Calculated properties

We ran optB88-vdW//r2SCAN+rVV10 on the reaction O-H* + SiHCl3 → O-SiHCl2* + HCl on a-SiO2 with a surface OH coverage of 4.1 per nm² (1.45 nm² cell) (remark: r2SCAN+rVV10 missed its lab check on barriers; one patch of a glass that a learned potential made; the adsorbed and transition states count from slightly different forms of the surface; the reference surface relaxed to a lower form; the slab has a lower form) and found that its energy barrier with respect to the adsorbed state is 0.92 eV.
We ran HSE06-D3(BJ)//r2SCAN+rVV10 with a CCSD(T) cluster correction on the etch step (*Si)SiH2(OH) + HCl(g) → *SiH + SiH2Cl(OH)(g) (HCl breaking the last Si-Si back bond) on Si(111), with one H on each top Si atom (1.15 nm² cell) (remark: r2SCAN+rVV10 missed its lab check on barriers) and found that its reaction barrier measured from the adsorbed initial state is 1.69 eV, its energy of the transition state with respect to the infinitely separated reactants is 1.40 eV and its reverse barrier from the adsorbed products is 2.42 eV.